Computed values

rock-salt BaTe in Fm-3m, +3% biaxial strain in the (110) plane / PET-OMat-S (machine-learned potential) / E$_{strained}$ − E$_{unstrained}$ 12.25 meV/atom / mean in-plane stress (negative in compression) 1.419 GPa
MgZn4S5 in R3m / rev-vdW-DF2 / electron band mass 0.18 m_0
monoclinic BeCdGeS2O2 in C2 / SCAN0 / calculated band gap 3.5 eV
TaNb2V3Mn6 in Cmmm / r2SCAN / E$_{f}$ -0.1 eV per atom
CeSeH in P63/mmc / r2SCAN / net magnetic moment μ 0.3 Bohr magnetons per atom
intermetallic Pd$_{2}$Ni in I4/mmm, #139, ε_[001] = +2%, uniaxial / PBEsol / volume per atom 13 Å^3/atom
Lu$_{2}$SiSe in P4/mmm, #123 / LDA / DOS within ~0.2 eV of E$_{F}$ 0.204 states/eV per atom / average v$_{F}$ 5.952 10⁵ m/s
Mg$_{2}$Zn$_{2}$S$_{3}$Se in P3m1, #156, ε_[11-20] = +2%, uniaxial / r2SCAN+D4 / ε$_{∞}$ (isotropic average) 4.739 / direction-averaged n(0) 2.177
Zr2NbSb in Ama2 / optB88-vdW (remark: doubtful: it includes the strain energy of another functional's geometry) / E$_{f}$ -0.3 eV per atom
intermetallic La$_{2}$Au$_{4}$Zn$_{3}$Cd in C222, #21 / r2SCAN / E$_{f}$ -0.6 eV per atom
MgZnO$_{2}$ (magnesium zinc oxide) in P4/nmm, #129, at 4.5 GPa / PET-OMAD-S (machine-learned potential) / mean κ$_{lat}$ (T = 300 K) 13.17 W/(m K) / κ$_{L}$ perpendicular to c at room temperature 13.68 W/(m K) / lattice thermal conductivity κ$_{L}$ along c at room temperature 12.15 W/(m K) / κ$_{l}$,avg (300 K, no isotope scattering) 13.47 W/(m K)
intermetallic SrRuNi in Imma, #74 / r2SCAN / density 7.641 g/cm^3 / avg. NN distance r$_{NN}$ 2.727 Å / unit cell dimension a 4.958 Å / cell parameter along the b axis 5.492 Å / unit-cell parameter c 7.897 Å / Ru-site bond length averaged over the 6 nearest neighbours 2.630 Å
Ca2CuSi in Amm2 / OFR2 / E$_{f}$ -0.3 eV per atom
TiWN2 in Pmmn / PBEsol / resistivity ρ at 300 K 24 uOhm cm
BaAl$_{2}$ZrO$_{6}$ (barium aluminum zirconium oxide) in P-3m1, #164 / TM / electron band mass 1.67 m_0
K$_{2}$ZrCl$_{2}$I$_{4}$ in C2/m, #12 / GW (G0W0@PBEsol) / calculated band gap 3.6 eV